Nb$_{4}$B$_{2}$SnSe (P$\bar{6}$m2) by GGA-PBEsol => C$_{33}$ 272.2 GPa, C$_{44}$ 140.8 GPa, VRH Poisson's ratio 0.259, polycrystalline longitudinal sound velocity 6.176 km s⁻¹, transverse elastic wave velocity in the polycrystal 3.522 km s⁻¹, elastic-constant Debye temperature T$_{D}$ 468.0 K